Q: What does DFT (PBEsol) give for cubic MgRuIrSn(1 1 0) in #216 (6.7 Å thick film)?
A: The WF is 4.5 eV.